Computed values

AlNbWC (P-6m2, hexagonal) by r2SCAN => ρ(300 K) 22.3 micro-ohm cm